{"formula": "INT2 for W–O bond cleavage in WO2(OH)-OWO2OH (WO3 cluster model) by aqueous HF2⁻", "case": "6 further explicit waters, etchant at 1 mol/L, a path on which the metal first binds the new group; at this point: with the bond whole and a new group other than water on the metal", "xc": "B3LYP-D4/C-PCM", "W-O distance (bond to the leaving group) [Å]": 1.904}
{"formula": "transition state for hydrolytic cleavage of the W-O bond of the WO2(OH)-OWO2OH cluster of WO3 under acid attack by H3O⁺ in water", "case": "6 further explicit waters, etchant at 1 mol/L, hydrolysis; at this point: W-O breaks", "xc": "B3LYP-D4/C-PCM", "W-O distance (bond to the leaving group) [Å]": 2.963, "magnitude of the imaginary frequency [cm-1]": 37}